Simulation summary

BiSnTe [P3m1] by r2SCAN+rVV10 → E_form -0.17 eV atom⁻¹
LuScAl2O6 [P31m], no spin by r2SCAN meta-GGA → E_form -3.56 eV atom⁻¹
zavaritskite (BiOF) by r2SCAN+D4 → E_form -1.99 eV atom⁻¹
orthorhombic SiS2 [Ibam] by r2SCAN+D3 → E_form -0.75 eV atom⁻¹; vs measured: formation enthalpy = -250.6 kJ/mol (298 K)
LiCuTeI6 [R3] by r2SCAN+rVV10 → E_form -0.41 eV atom⁻¹
Er2AlGe2 [P4/mbm] by r2SCAN meta-GGA → E_form -0.79 eV atom⁻¹
BaCuSb [P-6m2] by DFT (PBEsol) → E_form -0.70 eV atom⁻¹
HfSe2 [R3m], no spin by r2SCAN+rVV10 → E_form -1.35 eV atom⁻¹
BaB2S4 [I422] by r2SCAN+rVV10 → E_form -1.13 eV atom⁻¹
Sm3Ga5SiO14 [P3] by r2SCAN meta-GGA → E_form -2.79 eV atom⁻¹
CaZn [Pm-3m] by r2SCAN meta-GGA → E_form -0.23 eV atom⁻¹
Sc7Zr8Al5 [P4/m] by r2SCAN meta-GGA → E_form -0.27 eV atom⁻¹
Na3N [Pm-3m] by r2SCAN meta-GGA → E_form 0.20 eV atom⁻¹
CaSnPBr [R3m] by r2SCAN+rVV10 → E_form -1.20 eV atom⁻¹
LaBiO3 [Pnma] by r2SCAN+rVV10 → E_form -2.46 eV atom⁻¹
Rb2TlPo6 [P4/mmm] by r2SCAN+rVV10 → E_form -0.45 eV atom⁻¹
Ba2MgF6 [P-3m1] by r2SCAN meta-GGA → E_form -4.07 eV atom⁻¹
Na8PdBi7Sb2 [Pm] by r2SCAN meta-GGA → E_form -0.38 eV atom⁻¹
PdSe2 [Pa-3] by r2SCAN meta-GGA → E_form -0.28 eV atom⁻¹
TlICl [P4/nmm] by r2SCAN+rVV10 → E_form -0.75 eV atom⁻¹
Zr2NbP3 [P6_3/mmc] by DFT (PBEsol) → E_form -1.20 eV atom⁻¹
Na2CaSbH [P4/mmm] by r2SCAN+rVV10 → E_form -0.71 eV atom⁻¹
LaSnBi [Cmcm] by DFT (PBE) → E_form -0.74 eV atom⁻¹
CaHI [P4/nmm] by r2SCAN+rVV10 → E_form -1.31 eV atom⁻¹